{"formula": "Ba2Zn2GeSn", "sg": "P-6m2, no. 187", "xc": "DFT-r2SCAN", "energy of formation [eV per atom]": -0.60}
{"formula": "Ga2FeSe4", "sg": "I-4, no. 82", "xc": "DFT-PBEsol", "density [g/cm³]": 5.196, "mean distance to the nearest neighbour [Å]": 2.404, "lattice constant a [Å]": 5.505, "lattice constant c [Å]": 10.78, "mean distance from the Fe site to its 4 nearest neighbours [Å]": 2.393}